Simulation summary

* ScNi$_{6}$Si$_{6}$ in #162, substitutional cobalt on the nickel site (Co$_{Ni}$), 1 in every 18 substituted: PET-OMat-S (machine-learned potential) substitution energy E$_{sub}$ -0.07 eV
* TiVAl$_{2}$ in #123, (110) surface, 3.8 Å thick: PBEsol surface formation energy 1.88 J/m2
* orthorhombic copper metagermanate, nanosheet, 1-layer: r2SCAN+D3(BJ) (remark: not the ground state) maximum atom-resolved spin moment 0.656 Bohr magnetons
* ScOBr in Pmmn: r2SCAN+D3(BJ)-ATM (remark: doubtful) effective mass of electrons 1.62 m_0